Task: estimate the DFT (PBEsol) result for the (100) surface of YSc4N5 in C2/m (9.3 Å film).
Answer: surface energy per unit area 3.0 J/m^2